Formula  Symmetry  Functional  Remark  Formation energy with spin-orbit coupling [eV/atom]
trigonal TmAcWO6  P312, no. 149  r2SCAN  4f levels left out  -3.258
orthorhombic HoAcO3  Pnma, no. 62  r2SCAN  4f levels left out  -3.786
monoclinic Rb2Nd2NpS6  C2/m, no. 12  r2SCAN+rVV10  4f levels left out  -2.041
monoclinic Rb2Tm2NpS6  C2/m, no. 12  r2SCAN+rVV10  4f levels left out  -2.087
rhombohedral Tm6UO12  R-3, no. 148  r2SCAN  4f levels left out  -3.939
cubic CsNpSe3  Pm-3m, no. 221  r2SCAN+rVV10  -  -1.417
cubic Au4InBi  F-43m, no. 216  r2SCAN  -  0.002
monoclinic K2Er2NpSe6  C2/m, no. 12  r2SCAN+rVV10  4f levels left out  -1.912
monoclinic TmPaSe4  C2/m, no. 12  r2SCAN+rVV10  4f levels left out  -1.770